Calculated properties

Calculations on substitutional titanium on the silicon site in NbSi2 (P6_222) with r2SCAN (remark: not checked against measurements) yield a formation energy relative to that of Ti's most stable site (extreme Nb-rich limit, where a native defect costs no energy) of 0.00 eV, a formation energy relative to that of Ti's most stable site (extreme Si-rich limit, where a native defect costs no energy) of 5.78 eV and a formation energy relative to that of Ti's most stable site (chemical potentials midway between their two extremes) of 2.37 eV.
With r2SCAN, we obtain for titanium displaced off-center from the cobalt lattice site in CoSi2 (Fm-3m) (remark: not checked against measurements) a formation energy relative to that of Ti's most stable site (extreme Co-rich limit, where a native defect costs no energy) of 2.70 eV, a formation energy relative to that of Ti's most stable site (extreme Si-rich limit, where a native defect costs no energy) of 1.76 eV and a formation energy relative to that of Ti's most stable site (chemical potentials midway between their two extremes) of 2.23 eV.